First-principles data

r2SCAN gives a dilute B solute on Si's site in ZrPdCuSi2 (I-4m2) (remark: with a chemical potential of -0.35 eV for the replaced atom) a heat of solution from its element of 0.57 eV.

r2SCAN gives a dilute Ta impurity in La$_{5}$Ru$_{3}$Al$_{2}$ (I2$_{1}$3, No. 199) (remark: it replaces Al; with a chemical potential of -1.09 eV for the replaced atom) a heat of solution from its element of 0.82 eV.

r2SCAN+rVV10 gives a dilute Sn impurity in Ti$_{3}$Te$_{4}$ (C2/m, No. 12) (remark: it replaces Te; with a chemical potential of -1.14 eV for the replaced atom) a heat of solution from its element of 0.53 eV.

r2SCAN gives a dilute Si impurity in Sr$_{2}$RhO$_{4}$ (I4/mmm, No. 139) (remark: it replaces Rh; with a chemical potential of -1.28 eV for the replaced atom) a heat of solution from its element of -7.27 eV.